Calculated properties

Task: estimate the r2SCAN+rVV10 result for RbOsCl6 in C2/c.
Answer: computed least direct gap 1.14 eV